DFT results

| Compound | Symmetry | System | Method | Result | measured |
|---|---|---|---|---|---|
| FeNi3 | P-6m2 | - | WC | density of states within about 0.2 eV of the Fermi energy 1.210 states/eV per atom; ⟨vF⟩ 2.483 10⁵ m/s; spin polarisation near the Fermi level -67.06 %; max. atomic spin moment ms 2.478 μ_B | FeNi3 (Pm-3m): ordered moment = 3 μB (for Fe, ordered alloy, approximate value, neutron scattering) |
| CdTe2Zn | P-4m2 | on the lattice of HgZnTe2 | PBEsol | mean nearest-neighbour distance 2.686 Å; average nearest-neighbor distance at the 4-coordinate Cd site 2.793 Å | - |